{"formula": "MgO", "sg": "Fm-3m", "case": "N on O's site, neutral, 1 unpaired electron", "xc": "DFT-r2SCAN", "N off-site displacement Δr [angstrom]": 0.00}
{"formula": "monoclinic HfO2", "sg": "P21/c", "case": "N on O's site, threefold O site, charge -1", "xc": "DFT-r2SCAN", "N off-site displacement Δr [angstrom]": 0.04}
{"formula": "ZnInGaO4", "sg": "R3m", "case": "nitrogen-for-oxygen substitution, ordered structural model, O site with 3 Ga and 1 Zn nearest neighbors, q = -1", "xc": "DFT-r2SCAN", "N off-site displacement Δr [angstrom]": 0.14}
{"formula": "diamond cubic Si", "sg": "Fd-3m", "case": "substitutional nitrogen, defect charge of +1", "xc": "DFT-r2SCAN", "N off-site displacement Δr [angstrom]": 0.00}
{"formula": "wurtzite BeO", "case": "nitrogen-for-oxygen substitution, defect charge of -1", "xc": "DFT-r2SCAN", "N off-site displacement Δr [angstrom]": 0.01}
{"formula": "rutile SnO2", "case": "nitrogen-for-oxygen substitution, defect charge of -1", "xc": "DFT-r2SCAN", "N off-site displacement Δr [angstrom]": 0.01}